hydrogen interstitial (H_i) in the vicinity of the monolayer MoS2/a-HfO2 interface, 4.3 Å into the amorphous HfO2 from interface 1, bonded to 1 Hf + 1 O at charge +1, bonded to 2 Hf at charge -1 by HISS (remark: one site in one model; shallow levels aren't counted) → q (stable for all EF in the 1L-MoS2 gap) 1 e